Formula  Space group  Case  observed  Functional  Remark  Result
orthorhombic perovskite CaTiO3  -  wavelength: 589  -  HSE06 with independent particles, at 589 nm  -  HSE06 refractive index at 589 nm (for photon energies below the direct gap) 2.22; 589 nm birefringence with the HSE06 hybrid functional (if the photon energy is less than the direct gap) 0.004
InSbTe2  R3m, #160  -  -  DFT-r2SCAN  -  formation enthalpy -0.17 eV atom⁻¹
Ba2ZnAs2  Ibam  gap: own  -  MPB, on r2SCAN  the shortest wavelength that was tried  min. wavelength for anomalous dispersion (negative β2) in a waveguide 1444 nm
GeSiO3  R-3  -  -  r2SCAN+rVV10  -  κL along a at 300 K (BTE, r2SCAN) 28.16 W/mK; κL along b at 300 K (r2SCAN, phonon BTE) 28.16 W/mK; lattice thermal conductivity along the c axis at 300 K (BTE, r2SCAN) 6.42 W/mK; MFP below which phonons contribute 50% of κ_lat at 300 K (r²SCAN, BTE) 91.2 nm; isotopically pure average lattice thermal conductivity at 300 K (r2SCAN, BTE) 21.37 W/mK; four-phonon scattering fraction for heat-carrying modes at 300 K from the Boltzmann transport equation with r2SCAN 2.5 %
KLaS2(10-14)  R-3m, #166  -  -  r2SCAN+rVV10  -  surface energy 0.51 J/m^2
SnV6O12  P-1  -  -  r2SCAN+U  -  incompressibility 204 GPa
Na2S  Pnma  -  Na2S (fluorite, Fm-3m): density = 1.86 g/cm³ (pycnometric)  rev-vdW-DF2  -  crystallographic density Dx 2.03 g/cc; decomposition energy ΔEd (compound minus competing phases) 32 meV atom⁻¹
SmBi2TiNbO9  P21, #4  -  -  HSEsol  -  volume per atom 12.8 A^3/atom